[HSE06-D3(BJ)//r2SCAN+rVV10] otherwise H-terminated Si(001)-(2×1), reaction Ge2H6(g) → GeH3* + GeH3* (dissociative adsorption) at neighbouring atoms of two dimers in one row (bare Si and bare Si), lateral cell area of 2.36 nm² (remark: not checked against measurements): reactant adsorption energy (negative if bound) = -0.65 eV, energy change on going from the separated reactants to the product = -2.98 eV